First-principles data

Crystal; Space group; System; Theory; Remark; Result
ordered Hf0.5Zr0.5O2; #7; N-on-O substitution paired with a Sr-on-Hf substitution (N_O–Sr_Hf), polar orthorhombic phase, Hf and Zr in alternate (001) planes, charge -1, at a 4-fold site of O, C1 symmetry, local vibrational mode: the only one, mainly a stretch of O-N; RPBE at r²SCAN's lattice; "its lab check passed, but had no case like this; may lie within the host's longitudinal optical band"; harmonic wavenumber 792 cm-1
cluster of 2 Ta atoms on Pt(111); -; most stable cluster geometry obtained, surface reaction not included; DFT-PBEsol; the same calculation in r2SCAN+rVV10 missed its lab check; "binding energy per atom against isolated adatoms (positive if bound) -0.42 eV; energy to detach one atom as an isolated adatom -0.85 eV; energy per atom relative to the bulk metal 0.64 eV; binding energy per atom against free atoms (positive if bound) 8.29 eV"
amorphous oxide of In and Zn in the atomic ratio 2:1; -; O atom (bonded to 1 In and 3 Zn at 1.93 to 2.27 Å), defect-free quenched configuration #8; HSE06 on r²SCAN geometries; "such values missed their lab check; a learned potential made the glass; the sign means little, as η is near 1"; quadrupole coupling C_Q of ¹⁷O 1.97 MHz
gas-phase dissociative electron attachment e⁻ + La(iPr-fmd)3 → La(iPr-fmd)2 + iPr-fmd⁻; -; iPr-fmd: N,N'-diisopropylformamidinato; r²SCAN-D4//ωB97X-D3(BJ); not checked against measurements; thermochemical threshold energy at 0 K 2.79 eV
ordered In0.5Al0.5P; #115; Cr-on-Al substitution (Cr_Al); r²SCAN with HSE06 band edges; this method missed its lab check; highest stable charge 1 e
bixbyite In2O3; #206; Cr-on-In substitution (Cr_In), charge +2, spin 1/2, on the In site with 6 O at a mean 2.19 Å, about C2 symmetry, nucleus: In with 6 O at 2.16 to 2.33 Å, 3.73 Å from the atom with the most spin, mean of 2 alike; DFT-HSE06; the isotropic part lacks core polarization; "principal ¹¹⁵In hyperfine value (smallest in size) 14.4 MHz; principal ¹¹⁵In hyperfine value (middle in size) 14.6 MHz; principal ¹¹⁵In hyperfine value (largest in size) 16.5 MHz"
amorphous In-Ga-Zn oxide (In:Ga:Zn = 2:1:3); -; "O atom (bonded to 1 In, 1 Ga and 1 Zn; 2.66 Å from the defect) at interstitial H (charge -1; as H on metal; nearest metals Zn at 1.6 Å, Zn at 1.7 Å, Zn at 2.8 Å, Zn at 2.8 Å and Ga at 3.0 Å)"; LAK on r²SCAN geometries; "such values missed their lab check; a learned potential made the glass; usually not the lowest form at this charge"; quadrupole coupling C_Q of ¹⁷O 4.78 MHz
amorphous oxide of In and Ga in the atomic ratio 1:2; -; "O vacancy (charge +1; the missing O was bonded to 3 Ga; nearest metals Ga at 1.6 Å, Ga at 1.8 Å, Ga at 2.1 Å, In at 3.1 Å and Ga at 3.6 Å)"; DFT-r2SCAN; "not checked against measurements; a learned potential made the glass; it may ionize in a larger cell; this form is never the stable one in HSE06"; "standard deviation of the whole ESR pattern from In, Ga and H hyperfine splittings 51.7 mT; standard deviation of the whole ESR pattern from In, Ga and H hyperfine splittings (without the nucleus that adds most) 40.6 mT; participation ratio of the spin (as a share of a cell of about 180 atoms) 0.065"
H-terminated Si(001)-(2×1); -; "band of the bend of SiH bonded to two Si and Sn (the lower in wavenumber of 2 such; one mode per cell) at the reacting site after the step H* + H* → H2(g) (at neighbouring atoms of two dimers in one row (Si-H and Sn-H)), 2.4 nm² surface cell"; rev-vdW-DF2; "not checked against measurements; the product may have lower forms"; infrared intensity (per cell, field normal to the surface) 0.1 km/mol
W impurity at the Σ9 (114)[1-10] symmetric tilt grain boundary in face-centered cubic Ir; -; one solute per 1.25 nm² of boundary area; RPBE; the same calculation in r2SCAN missed its lab check; segregation energy from a substitutional site in bulk Ir (negative if bound) (most stable site) -0.35 eV
ordered AlSb0.5As0.5; #115; In-on-Al substitution (In_Al), alloy with an ordered atomic arrangement; r²SCAN+rVV10; -; Bader charge of the In atom (defect charge 0) 0.68 e
monoclinic HfO2(001) after fluorination, with 7.6 F atoms/nm² in bridge sites; -; N atom (bonded to 2 C and Si) of intact adsorbed SiMe2(NMe2)2, 0.95 nm⁻² coverage; PBEsol ΔSCF on r²SCAN+rVV10 geometries; "not checked against measurements; one of several forms of this termination; the surface is metastable, as it has a lower form"; core-level N 1s binding-energy shift (relative to N bonded to 2 C and Si in gaseous SiMe2(NMe2)2) 0.41 eV
CdI2-type HfS2; -; Mo-on-Hf substitution (Mo_Hf); r²SCAN+rVV10 with HSE06 band edges; "less sure for a partly filled d or f shell; a charge may not be stable"; "transition level above valence band (+2/+1) 0.28 eV; transition level below conduction band (+2/+1) 1.58 eV; transition level above valence band (+1/0) 0.43 eV; transition level below conduction band (+1/0) 1.42 eV"
adsorbed OOH on Ru(0001) with preadsorbed C2H5 at 5.9 per nm²; -; supercell area of 1.02 nm²; rev-vdW-DF2; "this method missed its lab check on clean surfaces; an adsorbed state may be short-lived"; formation energy (against H2O(g) and H2(g)) 3.34 eV
antipolar orthorhombic (Pbca) HfO2 with La on 6.25% of the cation sites and Nb on 6.25% of the cation sites; -; clamped to the polar phase's (001) plane at 0% biaxial strain, in its own lowest orientation, one quasi-random Hf28La2Nb2O64 cell; DFT (LDA); not checked against measurements; energy relative to the polar Pca21 film -15.3 meV per formula unit
Rh; Fm-3m; step along [1-12] on the (110) surface, unreconstructed, one layer high, from the vicinal (5 3 -1) surface with terraces 4.4 Å wide; r²SCAN+rVV10 on rescaled PBEsol geometries; "this method missed its lab check; run without spin, though a magnetic state lies lower"; "step formation energy per period 332 meV; step formation energy per length 71.5 meV/Å"
substitutionally Hf-doped MgZnO2 (Pmc21), Hf_Mg on 3.12% of the Mg sites, 6.6×10²⁰ cm⁻³; -; ordered alloy, neutral dopants in a periodic supercell, undoped r2SCAN lattice parameters, without SOC; LAK on r²SCAN geometries; not checked against measurements; "shift of the valence band edge on doping (aligned at the host's cores) -0.010 eV; spectral weight kept by the valence band edge 90 %; share of the valence band edge on Hf 0.0 %; shift of the conduction band edge on doping (aligned at the host's cores) -0.081 eV; spectral weight kept by the conduction band edge 99 %; share of the conduction band edge on Hf 1.4 %"
amorphous In-Ga-Zn oxide (In:Ga:Zn = 1:3:2); -; "O atom (bonded to 1 In, 1 Ga and 1 Zn; 2.74 Å from the defect) (the higher in coupling of 2 such) at an O vacancy (charge +2; the missing O was bonded to 2 Ga and 1 Zn; nearest metals Ga at 2.0 Å, Zn at 2.2 Å, Ga at 2.2 Å, Ga at 2.9 Å and Ga at 2.9 Å)"; LAK on r²SCAN geometries; "such values missed their lab check; a learned potential made the glass"; quadrupole coupling C_Q of ¹⁷O 5.98 MHz
fluorinated wurtzite ZnO(10-10), with 11.9 F per nm²; -; ligand transfer F* + SiH4 → H* + SiH3F, which hands H to a top Zn atom (originally bonded to 4 F and 1 O), 1.34 nm² cell; r²SCAN+rVV10; the surface is metastable, as it has a lower form; "H-Zn distance at the transition state (a bond that the reaction forms) 1.66 Å; Si-F distance at the transition state (a bond that the reaction forms) 1.84 Å; Si-H distance at the transition state (a bond that the reaction breaks) 1.71 Å; F-Zn distance at the transition state (a bond that the reaction breaks) 2.50 Å; lower bound on the transition state's imaginary frequency 117 cm-1"
La-doped polar orthorhombic Hf0.25Zr0.75O2 (Pca2₁) with La on 6.25% of cation sites and charge-compensating vacancies on 1.56% of O sites; -; no applied stress, Zr23Hf7La2O63 quasirandom supercell (one configuration), homogeneous reversal via polar-spacer layer interchange; DFT-PBEsol; not checked against measurements; "switching barrier 38.0 meV per formula unit; energy of the reversed state relative to the start, with the dopants left in place 24.8 meV per formula unit; spontaneous polarization (half the charge switched along c) 46.0 μC/cm²"
aqueous Sc-O scission with the HF/H3O⁺ pair as the etchant (ScCl2(H2O)-OSc(OH)2(H2O) cluster for Sc2O3); -; route starting with metal binding of the new group, in 1 M pre-associated etchant with 3 extra explicit solvent waters; PBE0-D3(BJ)/SMD//B3LYP-D4; "this method missed its lab check; includes the metal's uptake of water; the metal may hold too few waters; forms with a further bridge, which can be much lower, were left out"; "Gibbs energy of the reactant complex relative to the separated reactants (25 °C) -148.5 kJ/mol; Gibbs energy of the first transition state relative to the separated reactants (Sc-F forms, 25 °C) -112.8 kJ/mol; Gibbs energy of the intermediate relative to the separated reactants (with the bond whole and a new group other than water on the metal, 25 °C) -167.9 kJ/mol; Gibbs energy of the second transition state relative to the separated reactants (Sc-O breaks, 25 °C) -121.9 kJ/mol; Gibbs energy of the product complex relative to the separated reactants (25 °C) -160.1 kJ/mol"
EtSH adsorbed on 4H-SiC(000-1), with one H on each top C atom; -; coverage 1.02 per nm², intact; r²SCAN+rVV10; -; "net Bader charge on the adsorbate -0.01 e; vacuum level shift on adsorption 0.24 eV"
Cl_O defect in melt-quenched amorphous InGaZnO4 (quench rate: 270 K/ps); -; -; DFT-r2SCAN; "a learned potential made the glass; not checked against measurements; a lower hop is often missed; one hop doesn't show how mobile it is; the sites that gave a value needn't be typical"; standard deviation over sites of the lowest single-hop barrier (charge +1, Cl moves to another place) 0.69 eV
w-AlN; -; K-on-Al substitution (K_Al), total magnetization (μB): 1 for q = -1, 0 for q = -2; HISS; "from an extrapolated curve; such barriers missed their lab check, and real ones can be far lower"; classical capture barrier from the configuration-coordinate curves (hole capture at charge -2) 0.87 eV